Simulation summary

compound  symmetry  functional  band gap by PBE0 [eV]
LaBiO3  C2/m  PBE0  2.56